First-principles data

- gallium-doped Al₀.₈₃Sc₀.₁₇N, hexagonal BN-like polymorph with planarity enforced, 50% cation-site doping, stress-free, one quasi-random Ga24Al16Sc8N48 cell: HSE06 on r2SCAN+rVV10 geometries (remark: this method missed its lab check) calculated energy gap (counting any defect levels) 3.30 eV
- monoclinic (P21/c) ZrO2 with Ge on 9.38% of the cation sites, stress-free, one quasi-random Zr29Ge3O64 cell: HSE06 on r2SCAN+rVV10 geometries (remark: not checked against measurements) calculated energy gap (counting any defect levels) 5.31 eV
- monoclinic (P21/c) Hf0.5Zr0.5O2 with Ga on 18.8% of the cation sites and compensating vacancies on 4.69% of the O sites, stress-free, one quasi-random Hf13Zr13Ga6O61 cell: DFT (LDA) (remark: not checked against measurements) calculated energy gap (counting any defect levels) 3.64 eV
- vacancy-compensated La-doped Pca2₁ Hf₀.₅Zr₀.₅O₂, La on 6.25% of cation sites and vacancies on 1.56% of O sites, (111) film at +1% biaxial strain, one quasi-random Hf15Zr15La2O63 cell, lowest unconstrained path found for polarization reversal in 32 formula units: HSE06 on r2SCAN+rVV10 geometries calculated energy gap (at the transition state) 5.29 eV
- wurtzite GaN with Sc on 41.7% of the cation sites, (0001) film at -2% biaxial strain, one quasi-random Ga28Sc20N48 cell: DFT-r2SCAN (remark: the same calculation in HSE06 missed its lab check) calculated energy gap (counting any defect levels) 3.23 eV
- zinc blende AlN doped with 25% In on the cation sites, stress-free, one quasi-random Al36In12N48 cell: HSE06 on r2SCAN+rVV10 geometries (remark: this method missed its lab check) calculated energy gap (counting any defect levels) 3.48 eV
- t-phase HfO₂ (space group P42/nmc), clamped to the polar phase's (001) plane at +1% biaxial strain, in its own lowest orientation: HSE06 on r2SCAN+rVV10 geometries (remark: not checked against measurements) calculated energy gap 6.37 eV
- Ca/Mo co-substituted ZrO₂ (monoclinic, P21/c) with cation fractions of 3.12% and 3.12%, respectively, stress-free, one quasi-random Zr30CaMoO64 cell: DFT-HSE06 (remark: not checked against measurements) calculated energy gap (counting any defect levels) 3.19 eV
- rutile TiO2 with 1 Sc for Ti and 1 Ta for Ti in 16 formula units, lowest arrangement found, stress-free, space group Fmm2: HSE06 on r2SCAN+rVV10 geometries (remark: not checked against measurements; its symmetry isn't settled) calculated energy gap 3.43 eV
- La–Si co-doped polar o-phase ZrO₂ (Pca2_1) with La on 6.25% and Si on 3.12% of cation sites, compensated by vacancies on 1.56% of O sites, stress-free, one quasi-random Zr29La2SiO63 cell: HSE06 on r2SCAN+rVV10 geometries (remark: not checked against measurements) calculated energy gap (counting any defect levels) 5.24 eV
- parallel bilayer of SnS2 on H-MoTe2 in AbA CaB stacking, sites lettered from the bottom, anions in capitals, strained to a common lattice: HSE06 on r2SCAN+rVV10 geometries (remark: not checked against measurements) calculated energy gap 0.36 eV
- non-polar orthorhombic (Pbcn) HfO2 with Al on 6.25% of the cation sites and compensating vacancies on 1.56% of the O sites, with the dopants filling adjacent cation planes in turn, normal to the polar phase's c axis, stress-free, Hf30Al2O63 cell: HSE06 on r2SCAN+rVV10 geometries (remark: not checked against measurements) calculated energy gap (counting any defect levels) 5.80 eV